When In₃BN₂P₂ (P-4m2, tetragonal) (biaxially strained by -1.5% in the (001) plane) is calculated with TM, the volume is 16 Å³/atom.